Calculated properties

vanadium nitride V32N3 [P2/m] | r2SCAN | shear modulus: 57 GPa | Young's modulus: 157 GPa
KCuSe [P63/mmc] | r2SCAN | shear modulus: 25 GPa | Young's modulus: 63 GPa
nickel telluride Ni2Te [P4/nmm] | r2SCAN+rVV10 | shear modulus: 42 GPa | Young's modulus: 114 GPa
NbS [P-6m2] | PBEsol | shear modulus: 108 GPa | Young's modulus: 275 GPa
strontium lanthanum oxide SrLa2O4 [Pnma] | r2SCAN | shear modulus: 43 GPa | Young's modulus: 111 GPa
C11b HfPd2 | r2SCAN | shear modulus: 43 GPa | Young's modulus: 120 GPa
K3La(PO4)2 [P21/m] | r2SCAN | shear modulus: 25 GPa | Young's modulus: 65 GPa
chalcopyrite ZnSiAs2 [I-42d] | r2SCAN+rVV10 | shear modulus: 49 GPa | Young's modulus: 121 GPa
La2GeS5 [P21/c] | r2SCAN | shear modulus: 29 GPa | Young's modulus: 74 GPa
BaSbSe2F [P-1] | r2SCAN+rVV10 | shear modulus: 15 GPa | Young's modulus: 37 GPa
Y4As3S [I4/mmm] | r2SCAN | shear modulus: 60 GPa | Young's modulus: 146 GPa
yttrium nickel manganese oxide Y4NiMn3O12 [P-1] | r2SCAN+U | shear modulus: 81 GPa | Young's modulus: 212 GPa